Simulation summary

H interstitial defect in the vicinity of the monoclinic ZrO2(001)/a-SiO2 interface, 0.4 Å from interface 1 in a-SiO2, bonded to 1 O for q = +1 and to 2 Zr for q = -1 by TASK (remark: one site in one model; a metastable level in HSE06; the H stays a proton, with its electrons on the stack's own atoms; its depth differs with its charge; the same calculation in HSE06 missed its lab check) -> E_t − E_V (0/-1, m-ZrO2) 2.75 eV
α-cristobalite SiO2(101) with 4.9 single silanols per nm², F atom (in a molecule with no bond to the surface; bonded to Br) of intact adsorbed BrF3, coverage 0.61 per nm² by HSE06 ΔSCF on r2SCAN+rVV10 geometries (remark: its lab check passed, but had no case like this; less sure, as electrons probably drifted into a level that the hole pulls down) -> E_B(F 1s) (adsorbate-free surface E_vac = 0, calibrated to one experimental line) 692.29 eV
first saddle point on the reaction path for Ga–As bond rupture by HF in water-solvated Ga(OH)2(H2O)-AsH2 (cluster model for GaAs), 4 further explicit waters, etchant at 1 mol/L, a path on which the metal first binds the new group; at this point: Ga-F forms by B3LYP-D4/C-PCM -> Ga(central)–As(leaving) bond length 2.423 angstrom, abs(ν_imag) 124 cm⁻¹, r(Ga–F, forming) 2.367 angstrom, ∠(forming bond, bond to LG) 85 °
a-WO3, reaction W-O + HBr → W-Br + H-O of one molecule with one W-O bond, at one 1.7 Å bond picked for a low transition state, with the attacked W bonded to 5 O, and the leaving O to 1 W by r2SCAN+rVV10 (remark: this method missed its lab check on reaction energies; a learned potential made the glass; other bonds change too; its cells are open ones, with large voids; the search is unsure in glasses with a metal; the attacked bond doesn't fully break) -> change in Gibbs free energy on reaction at 1 bar per gaseous species and 25 °C -0.56 eV, change in Gibbs free energy on reaction at 1 bar per gaseous species and 400 °C 0.03 eV, change in Gibbs free energy on reaction at 1 bar per gaseous species and 900 °C 0.80 eV
bare Ge(100) in the p(2×2) buckled-dimer reconstruction, C atom (bonded to 3 F and C; one of 2 alike) of intact adsorbed hexafluoroacetylacetone (enol), adsorbed at a surface density of 0.78 × 10¹⁴ per cm² by HSE06 ΔSCF on r2SCAN+rVV10 geometries (remark: its lab check passed, but had no case like this; less sure, as electrons probably drifted into a level that the hole pulls down) -> E_B(C 1s) (adsorbate-free surface E_vac = 0, calibrated to one experimental line) 296.73 eV
perovskite BaZrO3:Ga,Nb (1 Ga_Zr + 1 Nb_Zr per 8 f.u.), lowest-energy config. found, stress = 0, SG C2/m by DD-PBE0 on r2SCAN+rVV10 geometries (remark: not checked against measurements; its symmetry isn't settled) -> calculated band gap 4.36 eV
rutile SnO2, substitutional iridium impurity at the tin site (Ir_Sn), energetically preferred configuration in each charge state by r2SCAN meta-GGA (remark: one charge would lose its carrier to a band; not checked against measurements) -> (2+/1+) charge transition level above the VBM -0.20 eV, linear pressure coefficient of ε(+2/+1) − E_VBM -1 meV/GPa, linear pressure coefficient of E_CBM − ε(+2/+1) 54 meV/GPa
the aqueous conversion of [Ca(C3H3O4)(H2O)6]⁺ (dodecahedral, singlet, ligand bound by 2 carboxyl O, protonated at carboxyl O) to [Ca(C3H3O4)(H2O)5]⁺ (pentagonal bipyramidal, singlet, ligand bound by 2 carboxyl O, protonated at carboxyl O), balanced by liquid water; ligand, in any protonation state: malonate by PBE0-D3(BJ)/SMD//B3LYP-D4 with no outer waters (remark: not checked against measurements) -> standard Gibbs energy change (ΔG°, 25 °C) 9.3 kJ mol⁻¹
gaseous SeCl(NHtBu), name: (tert-butylamido)chloroselenium by PBE0-D3(BJ)//ωB97X-D3(BJ) (remark: not checked against measurements; the ion is at best metastable) -> IP_ad 7.97 eV
rhombohedral LaAlO3 in R-3c, rhombohedral, substitutional nitrogen impurity at the oxygen site neighboring a substitutional fluorine impurity at the oxygen site (N_O–F_O), energetically preferred configuration in each charge state by HSE06 hybrid DFT (remark: rough, as the host's stress is far from linear; the supercell may bias an open shell's anisotropy; not checked against measurements) -> minimum eigenvalue of the elastic dipole tensor P(q = +1), electron chemical potential at the VBM (positive for a defect that expands the host) 1.5 eV, intermediate principal component of the defect elastic dipole in charge state +1, Fermi energy at the valence-band maximum, positive for a defect that expands the host 5.6 eV, maximum eigenvalue of the elastic dipole tensor P_ij for q = +1 and E_F = E_VBM (positive = expansive) 6.5 eV
splitting of surface-bound TaCl5 into adsorbed TaCl4 and one chlorine adatom on the aluminum-terminated (110) face of Al3Ta precovered with 17.2 hydrogen atoms per square nanometer, supercell area of 1.4 nm² by optB88-vdW//rev-vdW-DF2 (remark: the same calculation in rev-vdW-DF2 missed its lab check on clean surfaces' barriers; the surface itself rearranges; the search may have missed a lower arrangement of the layer; may include a further rebuilding of the surface; any barrier to entering the layer is left out) -> E_TS − E(gas-phase reactant) -1.62 eV
hexafluoroacetylacetone (enol) adsorbed on fluorinated anatase TiO2(101), with 5.2 terminal F and 5.2 bridging F per nm², coverage 0.86 per nm², intact by r2SCAN+rVV10 (remark: not checked against measurements) -> electronic adsorption energy ΔE_ads, exothermic negative -0.57 eV